First-principles data

With DFT (PBEsol), we obtain for Mg3Zn5S7Se (space group P3m1) (+2% biaxial strain in the (11-20) plane, other dimensions held) an average nearest-neighbor distance of 2.385 Å, a minimum first-shell coordination distance d_min of Mg of 2.432 Å and a distance from magnesium to the furthest atom in its first coordination sphere of 2.498 Å.
With revPBE, we obtain for ordered Cd0.5Zn0.5Te (space group P3m1) ((0001) biaxial strain, ε = +1.6%) a m_e* of 0.08 mₑ.
With PET-OMAD-S (machine-learned potential), we obtain for SrCu2Sb2 (space group P4/nmm) ((001) biaxial strain, ε = -1%) an atomic volume of 21.5 Å³/atom.
Calculations on FeCoGeSi (space group P21) (+1% biaxial strain in the (001) plane) with PET-OMat-S (machine-learned potential) yield an atomic volume of 11.9 Å³/atom.